Calculated properties

crystal & symmetry & system & functional & density of states N(E) averaged over approximately EF ± 0.4 eV [states/eV per atom] \\
\hline
Al1 Cu4 Ge3 Sr2 & P-4m2 & neutral Ge vacancy (4-fold site), periodic cell with 30 atoms & DFT-r2SCAN & 0.445 \\